First-principles data

compound  space group  case  method  result
PdS6Br2  P-1  -0.5% uniaxial strain along [001]  SOGGA11-X  calculated lowest direct band-gap energy E_dir 4.027 eV
HfSn₄S₈Se₂  C2/m  -1.5% biaxial strain in the (001) plane  r2SCAN+D3(BJ)  calculated lowest direct band-gap energy E_dir 1.341 eV
C4H10Cl2N10Zn  C2/c  +3.6% biaxial strain in the (001) plane, other dimensions held  HSE06+D3  calculated lowest direct band-gap energy E_dir 5.738 eV; strain-induced change in total energy 1.645 meV/atom; average in-plane stress (tensile positive) 0.795 GPa
CsMg₄Bi₃  P4/mmm  -  M06-SX  calculated lowest direct band-gap energy E_dir 1.179 eV